First-principles data

Ta2CrFe2Ru (C2/m) was studied in AM05, where its magnetic moment per atom equals 0.18 Bohr magnetons per atom.
Within DFT-PBEsol, the (010) surface plane of wolframite NiWO4 (11.2 Å slab) (remark: not the ground state) is found to have a magnetic moment per atom of 0.33 Bohr magnetons per atom.
CoI2O6 (P2_1) was studied in DFT-r2SCAN, where its magnetic moment per atom equals 0.33 Bohr magnetons per atom.
The (11-20) surface plane of CoPdNi2 (P3m1) (6.4 Å slab) was studied in DFT-PBEsol, where its magnetic moment per atom equals 0.91 Bohr magnetons per atom.